Compound  System  Functional  Remark  log10(θ) at adsorption-desorption equilibrium for the intact molecule, 250 °C, reactions ignored
methylated amorphous SiO2 (a model of SiOCH), with 2.8 Si-CH3 and 1.4 OH per nm²  RuO4 adsorbed on a full inhibitor layer of HCOOH (bound by HCOOH + OH* → CHO2* + H2O; 1.4 per nm²), 1.45 nm² cell, gas at 10 Pa  transition-state theory on rev-vdW-DF2//r2SCAN+rVV10  not checked against measurements; one patch of a glass that a learned potential made; the slab may have a lower form; with estimated vibrations  -8.5